Simulation summary

When Fe$_{4}$PdPt$_{4}$ in I4/mmm, #139 is calculated with HSE06, the net moment is 1.77 μB per atom.
When TiVO$_{3}$ in R32, #155 is calculated with r²SCAN (remark: not the ground state), the lattice constant a is 5.043 Å and the lattice constant c is 13.89 Å.
We ran HSE06 on LaScPt2Zn in I-4m2 (remark: doubtful: it includes the strain energy of another functional's geometry) and found that its energy of formation is -1.11 eV per atom.
When cubic perovskite caesium calcium hydride is calculated with GGA-PBEsol, the calculated widest gap near the Fermi level is 2.889 eV and the calculated gap between filled and empty levels is 2.889 eV.
We ran r2SCAN+SOC on Sc$_{3}$Rh in Pnma, #62 (remark: doubtful: it includes the strain energy of another functional's geometry) and found that its energy of formation is -0.58 eV per atom.
When selenium-site chlorine (site 3 of 4) in MgPb$_{2}$Se$_{3}$ in P$\bar{3}$m1, #164 (1/18 substitution) is calculated with r²SCAN, the substitution energy is -0.18 eV.
We ran r²SCAN on a two-dimensional structure of WMoSSe$_{3}$ in Pmc2$_{1}$, #26 (layer count 3) and found that its calculated band gap is 1.08 eV.
We ran HSE06 on the (001) face of wolframite-type gallium orthoniobate (film thickness 9.9 Å) and found that its ionization potential is 7.98 eV.
We ran HSE06 on the (10$\bar{1}$0) face of tungsten tetraboride (WB$_{4}$) in P6$_{3}$/mmc, #194 (film thickness 7.6 Å) and found that its calculated band gap is 0.00 eV.
We ran HSE06 on Zr$_{5}$Fe$_{4}$Co in P4/mmm, #123 and found that its net moment is 0.66 μB per atom.
When VMnRuCo in F-43m is calculated with TM, the net moment is 1.22 μB per atom.
We ran LDA on the (010) surface of Al5PAsSb3 in Imm2 (8.4 Å film) (remark: doubtful: it includes the strain energy of another functional's geometry) and found that its surface energy is 0.75 J/m².